PBEsol gives the band of the Si-O stretch of O bonded to Hf and Si (one mode per cell) at the reacting site after the step Hf-O-H* + GaMe3 → Hf-O-GaMe2* + CH4 (earlier: HfCl4 binds at O-H and loses Cl as HCl, then H2O replaces the grafted group's Cl with OH, releasing HCl (three times)) on α-cristobalite SiO2(101) with 4.9 single silanols per nm² (1.6 nm² cell) (remark: not checked against measurements; the product may have lower forms; rough, from few k-points) an in-plane infrared intensity I<sub>x</sub> + I<sub>y</sub> per cell of 120 km/mol.